crystal	symmetry	system	method	remark	result
tetragonal Ga4Ge2TeSe	I-4	-	DFT (r2SCAN)	-	conduction-band effective mass 0.05 m_e
tetragonal strontium silver lead sulfide (SrAg2PbS4)	I-42m	-1.5% uniaxial strain parallel to [100]	DFT (PBEsol)	-	average volume per atom 22.6 Å³/atom
orthorhombic intermetallic MnGa	Cmcm	shear strain of +3.6% between the [100] and [010] directions	HISS	-	density of states within about 0.2 eV of the Fermi energy 0.389 states/eV per atom; spin polarisation in the vicinity of the Fermi level -40.54 %; highest spin moment of any atom 4.326 μ_B; E_strained − E_unstrained 1.402 meV atom⁻¹; τ 0.687 GPa
cubic intermetallic MgHfPd2	Fm-3m	-	DFT (LDA)	without LO-TO splitting	highest phonon wavenumber at q = 0 (without LO–TO splitting) 277 cm-1
monoclinic Cu2ZnSnSeTe3	Cm	-	HSEsol	doubtful	theoretical E_g 0.57 eV
cubic magnesium zirconium oxide (Mg6ZrO8)	Fm-3m	-	r2SCAN+D3(BJ)	-	lowest optical-branch frequency at the BZ center (negative for an imaginary mode) 166.1 cm-1; relative permittivity ε_r (electronic contribution, averaged over directions) 3.192; orientationally averaged refractive index in the long-wavelength limit 1.787; double refraction (n_e − n_o) 0.000
ScPt2In	P4/mmm	-	PBEsol+SOC	-	average volume per atom 17.3 Å³/atom
tetragonal lithium sodium oxide (LiNaO)	P4/nmm	-	hybrid DFT (HSE06)	-	average volume per atom 12.3 Å³/atom
hexagonal V4InC2As	P-6m2	-	PET-OMAD-S (machine-learned potential)	-	average volume per atom 12.3 Å³/atom
monoclinic CdGeAsSb	Cc	ε_biax = +1% in the (100) plane	DFT (r2SCAN)	-	lowest optical-branch frequency at the BZ center (negative for an imaginary mode) 41.92 cm-1
ScAuTe2	R-3m	-	evGW@r2SCAN	-	theoretical E_g 1.74 eV
tetragonal calcium zinc molybdenum oxide (CaZnMo2O8)	I-4	-	DFT (r2SCAN)	-	D_calc 4.965 g/cm³; mean NN distance 1.875 Å; a 5.082 Å; cell parameter along the c axis 11.02 Å; average nearest-neighbor distance around Ca (CN = 8) 2.393 Å; average nearest-neighbor distance around Zn (CN = 8) 2.311 Å
orthorhombic intermetallic TaIrRhNi	Pmmm	-	SevenNet-l3i5 (machine-learned potential)	-	incompressibility 259 GPa
CaPdGe	P63/mmc	-	DFT (PBEsol)	-	theoretical E_g 0.00 eV
tetragonal intermetallic TiMoCu	P4/nmm	-	DFT (r2SCAN)	-	electron-phonon resistivity at 300 K 13.0 uOhm cm
tetragonal intermetallic RhPd3Zn4	P4/mmm	-	HSEsol	without LO-TO splitting	highest phonon wavenumber at q = 0 (without LO–TO splitting) 242 cm-1